W3RhB3 [Cmcm] by vdW-DF2 → near-Fermi-level density of states (DOS, window half-width ≈ 0.4 eV) 0.414 states/eV per atom
tetragonal SrMg2In9 [P4/mmm], neutral antisite strontium on the indium sublattice (site 3 of 4), 24-atom cell by hybrid DFT (HSE06) → near-Fermi-level density of states (DOS, window half-width ≈ 0.4 eV) 0.380 states/eV per atom
tetragonal Au3Ag2 [I4/mmm], neutral antisite silver on the gold sublattice (next to 8 Ag and 4 Au), 25-atom cell by r²SCAN+SOC → near-Fermi-level density of states (DOS, window half-width ≈ 0.4 eV) 0.244 states/eV per atom
trigonal Co9Ag7 [P3m1], nickel substituting for cobalt (site 8 of 9), 11.1% Ni by DFT (LDA) → near-Fermi-level density of states (DOS, window half-width ≈ 0.4 eV) 0.917 states/eV per atom, spin polarization near E_F -53.36 %, total magnetization of the cell 13.16 Bohr magnetons, largest single-site spin moment (m_max) 1.651 Bohr magnetons
orthorhombic EuSeO3Cl [Pnma] by DFT (r2SCAN) → near-Fermi-level density of states (DOS, window half-width ≈ 0.4 eV) 0.361 states/eV per atom, spin polarization near E_F 78.57 %, largest single-site spin moment (m_max) 6.033 Bohr magnetons
orthorhombic TaNbSi [Fmmm] by hybrid DFT (HSE06) → near-Fermi-level density of states (DOS, window half-width ≈ 0.4 eV) 0.463 states/eV per atom
CaLa4Ag5 [P4/mmm] by hybrid DFT (HSE06) → near-Fermi-level density of states (DOS, window half-width ≈ 0.4 eV) 0.690 states/eV per atom
hexagonal Mg3RhPd2Ga3 [P-62m], cadmium substituting for magnesium, 1 in 9 by hybrid DFT (HSE06) → near-Fermi-level density of states (DOS, window half-width ≈ 0.4 eV) 0.328 states/eV per atom